First-principles data

Formula	Symmetry	Theory	Result
Lu3IrO7	P21/m	r2SCAN	Ir spin moment magnitude (with SOC) 0.72 μ_B
CuInSn2	R3m	r2SCAN	imaginary dielectric function ε_2 (interband only) at 3 eV 9.2; imaginary dielectric function ε_2 (interband only) at 5 eV 3.8
Zr₃PdN	Cmcm, orthorhombic	r2SCAN	N(E_F) 0.51 per eV per atom
ZrMnPt₆	P4/mmm, tetragonal	r2SCAN	average QTAIM atomic volume of Zr 11.2 Å3; average QTAIM atomic volume of Mn 9.9 Å3; average QTAIM atomic volume of Pt 17.3 Å3
Pb2SnO4	P42/mbc	r2SCAN	volume 18 Å³ per atom
Sr₄Zn₃Si₅	P6̄m2, hexagonal	r2SCAN	mean imaginary part of the interband dielectric function from 800 to 2500 nm 10
Sr₃PdPt₈	R3̄m, rhombohedral	r2SCAN	R(450 nm) 54 %; R(550 nm) 60 %; R(633 nm) 63 %; R(650 nm) 64 %
MgHf₂Nb₃N₆	C2/m, monoclinic	r2SCAN	N(E_F) 0.33 per eV per atom
V₂O₃(SeO₃)₂	P2₁/c, monoclinic	r2SCAN+rVV10	electron occupation of the 3d subshell per vanadium atom 2.9; DOS-weighted average of E − E_VBM over occupied V 3d states -3.29 eV; electron occupation of the 4p subshell per selenium atom 2.0; DOS-weighted average of E − E_VBM over occupied Se 4p states -4.62 eV; electron occupation of the 2p subshell per oxygen atom 4.8; DOS-weighted average of E − E_VBM over occupied O 2p states -2.54 eV
Cs₂Tl₃AgF₁₂	R3̄m, rhombohedral	r2SCAN	zz component of the Ag electric-field-gradient tensor in its principal axis system 9.87 ×10²¹ V/m²; quadrupole asymmetry parameter for silver 0.00
C₁₆H₂₂N₂O₂₀P₄Zn₃	P1̄, triclinic	HSE06	calculated smallest direct band-gap energy E_g,dir 4.31 eV; calculated E_g (with SOC) 4.31 eV
Cu₄MnCl₆F	F4̄3m, cubic	r2SCAN+U	average Cu Bader charge 0.80 e; average Mn Bader charge 1.47 e; average Cl Bader charge -0.65 e; average F Bader charge -0.78 e